Calculated properties

crystal, symmetry, system, functional, calculated band gap [eV]
BiNb₆Sb, "Pm3̄, cubic", -, hybrid DFT (HSE06), 0.00
Al₂MgTe₄, "R3̄m, rhombohedral", -, DD-RSH-CAM, 1.53
AgPdLu₂, "P4/mmm, tetragonal", +1% uniaxial strain along [110], PBEsol+DMFT, 0.00
GaNiFe₂, "F4̄3m, cubic", -, HSEsol, 0.00